First-principles data

| crystal | space group | case | functional | density of states N(E) averaged over approximately EF ± 0.4 eV [states/eV per atom] |
|---|---|---|---|---|
| NbMoCN | P-6m2, No. 187 | neutral carbon-on-nitrogen antisite defect (CN), 32-atom simulation cell | r²SCAN | 0.378 |